{"compound": "ordered Sn1.5Ge0.5C", "space_group": "P3m1", "method": "PET-OMat-S (machine-learned potential)", "Hill-averaged shear modulus G_H [GPa]": 34.19, "VRH Young's modulus [GPa]": 88.88, "stiffness matrix element C11 [GPa]": 113.8, "stiffness matrix element C12 [GPa]": 37.12, "stiffness matrix element C13 [GPa]": 60.36, "stiffness matrix element C33 [GPa]": 133.4}
{"compound": "ordered Cd0.25Hg0.25Zn0.5Se", "space_group": "P3m1", "system": "P3m1 ordered phase, 30% dissimilar pairs", "method": "PET-OMAD-S (machine-learned potential)", "energy measured from that of the P3m1 ordering with an unlike-pair fraction of 20% [meV atom⁻¹]": -0.409}
{"compound": "CeNi2Ga2", "space_group": "I4/mmm", "method": "PW91", "remark": "doubtful", "maximum atom-resolved spin moment [μB]": 0.286}
{"compound": "chalcopyrite silver aluminium diselenide", "system": "with the lattice vectors of AgGaSe2", "method": "DFT (LDA)", "remark": "without LO-TO splitting", "highest-frequency Γ mode without LO–TO splitting [1/cm]": 359}
{"compound": "PbO", "system": "sheet", "method": "PBE0", "ionisation energy [eV]": 5.49}
{"compound": "Sc3BSn", "space_group": "Pm-3m", "system": "with the lattice vectors of Sc3BPb", "method": "MACE-MPA-0 (machine-learned potential)", "longitudinal sound speed in the polycrystalline material [km s⁻¹]": 5.561, "transverse wave speed c_T in a polycrystalline solid [km s⁻¹]": 3.620, "Debye temperature from elastic constants [K]": 431.2}
{"compound": "ZrSi3C2Ge2", "space_group": "P3m1", "method": "DFT-PBEsol", "calculated density [g/cm³]": 4.851, "mean distance to the closest neighbouring atom [angstrom]": 2.132, "cell parameter a [angstrom]": 3.117, "unit cell dimension c [angstrom]": 14.03, "average Zr-site bond length (10 nearest neighbors) [angstrom]": 2.989}
{"compound": "CoAgSi2", "space_group": "Pmc21", "system": "-3% biaxial strain in the (100) plane, other dimensions held", "method": "DFT (LDA)", "calculated band gap E_g [eV]": 0.00}